Computed values

## CaLaIn4 (F-43m)
hybrid DFT (HSE06) results
ΔE_f: -0.49 eV/atom